At the r²SCAN+rVV10 level, MoAgAsS [#31] shows a magnetic moment per atom of 0.00 μ_B/atom. At the r²SCAN+U level, CuPtO2 [#53] shows a D_calc of 10.21 g/cm3. At the r²SCAN+rVV10 level, Cu3ZnO4 [#131] shows a formation energy from the elements of -0.98 eV per atom. At the DFT (r2SCAN) level, Mn3Ga2(103) [#139] shows a surface energy of 1.35 J/m2. According to DFT (r2SCAN), Ge2TaO6 [#7] has a formation energy from the elements of -1.38 eV per atom. According to DFT (r2SCAN), Ba3BiIr2O9 [C2/c] has a magnetic moment per atom of 0.00 μ_B/atom. At the r²SCAN+U level, SrHoCuFeO5 [#99] shows a formation energy from the elements of -2.51 eV per atom. At the r²SCAN+rVV10 level, Rb5Li5CdMn4Se10 [#8] shows a volume per atom of 25.1 Å³ per atom.